Within ωB97M-V//ωB97X-D3(BJ), bond cleavage in isolated SI⁻ to give S + I⁻ (remark: not checked against measurements) is found to have a ΔE$_{diss}$(0 K) of 1.78 eV. a free pair of neutral phosphorus and manganese atoms (pair energy minus the sum of the isolated-atom energies, lowest state found) was studied in scalar-relativistic PBE0 (remark: not checked against measurements), where its energy relative to the separated atoms at R = 0.5 Å equals 772.6 eV, its energy relative to the separated atoms at R = 0.6 Å equals 451.8 eV, its energy relative to the separated atoms at R = 0.7 Å equals 276.5 eV, its energy relative to the separated atoms at R = 0.8 Å equals 165.8 eV, its energy relative to the separated atoms at R = 0.9 Å equals 99.06 eV and its energy relative to the separated atoms at R = 1 Å equals 60.84 eV. Within rev-vdW-DF2, a cyclopentadienyl (Cp) adlayer on Hf/N-terminated HfN(100) (slab area 1.54 × 10⁻¹⁴ cm² per cell) is found to have a WF at 0.6 per nm² of 2.99 eV, a mean Bader charge per adsorbate at 0.6 per nm² of -0.68 e, a WF at 1.3 per nm² of 3.12 eV, a mean Bader charge per adsorbate at 1.3 per nm² of -0.67 e, a WF at 1.9 per nm² of 3.24 eV and a mean Bader charge per adsorbate at 1.9 per nm² of -0.67 e. A C atom (in C5H13O2Si; bonded to 3 H and O; one of 2 alike) of the adsorbed product of the step O-H* + Si(nPr)(OMe)3 → O-Si(nPr)(OMe)2* + MeOH on hydroxyl-covered monoclinic HfO$_{2}$(-111) with OH densities of 2.3 nm⁻² (terminal) and 2.3 nm⁻² (bridging) (surface concentration Γ = 0.76 nm⁻²) was studied in r2SCAN ΔSCF on r2SCAN+rVV10 geometries (remark: not checked against measurements; the product may have lower forms), where its core-level C 1s binding-energy shift (relative to C bonded to 3 H and O in gaseous Si(nPr)(OMe)3) equals -1.01 eV, its initial-state part of the C 1s shift (relative to C bonded to 3 H and O in gaseous Si(nPr)(OMe)3) equals 0.24 eV and its final-state (screening) part of the C 1s shift (relative to C bonded to 3 H and O in gaseous Si(nPr)(OMe)3) equals -1.25 eV. Within PBEsol ΔSCF on r2SCAN+rVV10 geometries, a surface O atom (bonded to H and Si, and to Hf of the adsorbate; donating an H bond to O; level with the adsorbate-free surface's top heavy atom; one of 3 alike) beside intact adsorbed HfBr4 on 4H-SiC(0001) surface whose top silicon atoms each carry one chemisorbed OH (surface concentration Γ = 1.02 nm⁻²) (remark: its lab check passed, but had no case like this; an idealized termination) is found to have an O 1s BE (vs. E$_{vac}$ of the adsorbate-free surface, one-point calibration to experiment) of 537.20 eV. Within scalar-relativistic r2SCAN, an isolated pair of neutral Sr and Lu atoms (lowest electronic state found) is found to have an E(HOMO) at a distance of 1.4 Å of -3.09 eV, an E(HOMO) at a distance of 1.5 Å of -3.02 eV, an E(HOMO) at a distance of 1.6 Å of -2.84 eV, an E(HOMO) at a distance of 1.8 Å of -2.32 eV, an E(HOMO) at a distance of 2 Å of -2.11 eV and an E(HOMO) at a distance of 2.2 Å of -2.56 eV. Within r2SCAN with semicore states, an In atom (bonded to 6 O at 2.11 to 2.26 Å) in non-crystalline In–Ga–Zn oxide with [In]:[Ga]:[Zn] = 3:1:1 (pristine structure from quench run 2) (remark: such values missed their lab check, which had only other elements; a learned potential made the glass) is found to have a quadrupole coupling constant C_Q of ¹¹⁵In of 205 MHz. The reaction MoO2Cl2 → MoO2Cl2(Cl)* (in which the surface's Si-Cl bond parts, with what it took from the surface in brackets) on Cl-passivated Si(100)-2×1 with each dimer atom bonded to one Cl (supercell area 1.18 nm², p$_{gas}$ = 10 Pa) was studied in transition-state theory on rev-vdW-DF2//r2SCAN+rVV10 (remark: this method missed its lab check on sticking probabilities), where its Arrhenius activation energy at 250 °C, relative to the adsorbed state equals 0.47 eV, its common logarithm of the forward reaction rate coefficient (per second, from the adsorbed state) at 250 °C equals 6.4, its log10(k_−1/s⁻¹) for the reverse step at 250 °C equals 7.0 and its log10 of the forward rate per site in s⁻¹ at 250 °C, ignoring the reverse reaction equals -4.1. Within r2SCAN+rVV10, trimethyl(pyrrolidino)silane adsorbed on hydroxylated anatase TiO2(001), with 4.7 terminal OH per nm² (coverage 0.78 per nm², intact) (remark: the real surface's reconstruction is left out; at best metastable, as a reacted form is lower in r2SCAN+rVV10) is found to have a shortest interfacial N-Ti bond, adsorbate N to substrate Ti of 2.42 Å, a largest change in Si-N bond length on adsorption of 0.088 Å, a largest change in C-N bond length on adsorption of 0.048 Å and a largest change in Si-C bond length on adsorption of -0.014 Å. Within rev-vdW-DF2 on r2SCAN+rVV10 geometries, a single Sr adatom on suspended graphene containing a triple vacancy (remark: not checked against measurements; the saddle is unconfirmed; assumes that the spin changes freely; leaving the opening costs more) is found to have an activation energy for penetration of the sheet from the site where it lands of 3.00 eV. Within HSE06 on r2SCAN geometries, an O vacancy (charge +1; the missing O was bonded to 1 In, 1 Ga and 1 Zn; nearest metals Ga at 1.7 Å, In at 2.0 Å, Zn at 2.3 Å, In at 3.2 Å and Zn at 3.4 Å) in non-crystalline In–Ga–Zn oxide with [In]:[Ga]:[Zn] = 4:2:3 (remark: not checked against measurements; a learned potential made the glass; this form is never the stable one in HSE06) is found to have an rms EPR linewidth ΔB$_{rms}$ (whole pattern, In, Ga and H hyperfine structure) of 90.2 mT, a square root of the second central moment of the full EPR spectrum due to In, Ga and H hyperfine interactions without the nucleus contributing most of 44.2 mT and a spin PR (fraction of the ~170-atom supercell) of 0.049. SiHMe3 adsorbed on bare Ir(111) (non-dissociative adsorption, θ = 0.98 nm⁻²) was studied in r2SCAN+rVV10 (remark: at best metastable, as a reacted form is lower in r2SCAN+rVV10), where its surface distortion energy equals 0.00 eV, its deformation energy of the adsorbate equals 0.01 eV, its interaction term of the adsorption energy, with adsorbate and surface in their deformed geometries equals -0.55 eV and its change in nonlocal dispersion energy on adsorption equals -0.42 eV. Within DFT-r2SCAN, an O atom (bonded to 2 Ga and 1 Zn; 2.94 Å from the defect) at interstitial H (charge -1; as a hydroxyl; nearest metals Ga at 2.5 Å, Zn at 2.5 Å, In at 2.7 Å, Zn at 3.0 Å and In at 3.1 Å) in low-density non-crystalline InGaZnO$_{4}$ (mass density 5.24 g/cm³) (remark: such values missed their lab check; a learned potential made the glass; it may ionize in a larger cell; metals trap two of the electrons, and in HSE06 such forms are almost never as stable as charge +1; includes a lasting rearrangement of the glass) is found to have an electric quadrupole coupling constant C_Q of the O-17 nucleus of -4.71 MHz and an electric field gradient asymmetry parameter of 0.62. the elementary step CH$_{3}$CCH* + * → CH$_{3}$CC* + H* on Mo$_{3}$Si(110) with Si termination was studied in RPBE//rev-vdW-DF2 (remark: not checked against measurements), where its surface reaction energy ΔE, each adsorbate in its own cell equals 0.71 eV. acetylacetone (enol) adsorbed on TiN(111), with a full layer of O in the places of the next N (coverage 1.08 per nm², intact) was studied in r2SCAN+rVV10 (remark: an idealized termination; at best metastable, as a reacted form is lower in r2SCAN+rVV10; a bond of the surface opens), where its adsorbate net charge from Bader analysis equals 0.14 e and its adsorbate-induced work function change equals -2.28 eV. Within ωB97M-V//ωB97X-D3(BJ), the gas-phase EI fragmentation pathway CCl$_{2}$Br + e⁻ → CCl$_{2}$ + Br⁺ + 2e⁻ (remark: not checked against measurements) is found to have a 0 K thermochemical limit for the reaction of 13.82 eV. Within ωB97M-V//r2SCAN+rVV10, the etch reaction HfF4(s) + Hhfac(g) → HfF3(hfac)(g) + HF(g) of crystalline HfF$_{4}$ in C2/c (remark: only r2SCAN+rVV10 has a lab check's verdict) is found to have an overall reaction energy per removed atom of 2.60 eV. Within transition-state theory with Eckart tunneling on ωB97M-V//ωB97X-D3(BJ), the gas-phase protolysis Mo(CH2CHCH2)Cp(CO)2 + HCl → Mo(CH2CHCH2)Cl(CO)2 + CpH (remark: this method missed its lab check on rates) is found to have a log₁₀ reaction probability per collision (100 °C, high-pressure limit) of -22.4, a log₁₀ reaction probability per collision (200 °C, high-pressure limit) of -18.6, a log₁₀ reaction probability per collision (300 °C, high-pressure limit) of -16.0 and a log₁₀ reaction probability per collision (400 °C, high-pressure limit) of -14.2. AlMe2Cl adsorbed on AlN(10-10), with one NH2 on each top Al and one H on each top N (non-dissociative adsorption, θ = 1.08 nm⁻²) was studied in RPBE-D3//r2SCAN+rVV10 (remark: not checked against measurements; counts from the monomer, though the vapour can be largely dimers), where its adsorption energy E$_{ads}$ (negative = exothermic) equals -1.65 eV. Within PBEsol + Landauer transport, the Σ37 (743)[-111] symmetric tilt grain boundary in CsCl-type IrAl (remark: the same calculation in r2SCAN missed its lab check on pure metals' clean boundaries; may depend on the cell's size) is found to have an ASR (area-specific resistance) of 6.32 fΩ m², a R̄ of 67.4 % and a conductance per area from the Landauer formula of 0.1067 ×10¹⁵ S/m². the Cu monomer on Ru(0001) with a quarter of the first-layer atoms replaced by Zr was studied in r2SCAN+rVV10 (remark: not checked against measurements; the added element's arrangement is assumed), where its E$_{d}$ (hopping, easiest direction) equals 0.694 eV. An ordered monolayer of the sulfonic acid C18H38O3S (R-SO3H → RSO3* + H*, R = octadecyl, H* on a surface anion) on pristine (0001) face of the α polymorph of Al$_{2}$O$_{3}$ (2.56 molecules/nm², 1 per cell) was studied in rev-vdW-DF2 (remark: this kind of calculation missed its lab check), where its monolayer thickness d between the uppermost atoms of the uncoated substrate and of the molecules, neglecting H equals 13.7 Å. the fourth intermediate in the aqueous cleavage of the Si-N bond of SiF3-N(SiH3)2 (a cluster model of silicon nitride) by water (helped by H2PO4⁻) (3 further explicit waters, etchant at 1 mol/L, associative path; at this point: adduct) was studied in ωB97M-V/SMD//B3LYP-D4, where its bond order (Wiberg) of the Si–N linkage to the departing fragment equals 0.42, its IAO-derived charge of the silicon center equals 1.99 e, its IAO atomic charge on the departing N atom equals -1.11 e and its Wiberg bond order of the new Si–O bond equals 0.75. a-Ga-Zn-O (Ga:Zn = 1:5) containing an H_i defect (mean for O sites in Ga2Zn2 coordination) was studied in DFT-r2SCAN (remark: a learned potential made the glass; not checked against measurements), where its energy relative to the mean O site, charge state +1 equals 0.36 eV.